We ran r2SCAN+rVV10 on the etch step (*Ge)2(*GeCl)SiCl + Cl(g) → (*Ge)2SiCl2 + *GeCl• (Cl• breaking the Si-Ge dimer bond, from the Si side; Ge in place of three of the site's Si neighbours) on mono-Cl-terminated Si(100)-(2×1) (one Cl bonded to each dimer atom) (1.18 nm² cell) (remark: a structure isn't fully relaxed; its electronic state is in doubt; other bonds change too; the etchant has already bound at the start; the saddle may be that of another motion) and found that its zero-point correction to the activation barrier (from an intermediate) is -0.02 eV. When the etch step (*O)3SiF + HCOOH(g) → (*O)2SiF(OCHO) + *OH (HCOOH breaking the Si-O back bond) on amorphous SiO2 slab terminated with OH at an areal density of 4.1 nm⁻² (at the Si that starts bonded to F at 1.59, O at 1.60, O at 1.61 and O at 1.63 Å, whose 1.63 Å bond breaks, 1.45 nm² cell) is calculated with r2SCAN+rVV10 (remark: one patch of a glass that a learned potential made; one site of one small amorphous model; the reference surface relaxed to a lower form; the surface is metastable, as it has a lower form), the zero-point correction to the activation barrier (from the adsorbed state) is -0.05 eV, the zero-point correction to the transition-state energy (relative to the separated reactants) is 0.01 eV, the zero-point correction to the adsorption energy before reaction is 0.05 eV and the zero-point correction to the reaction energy (from the separated reactants to the product) is 0.00 eV.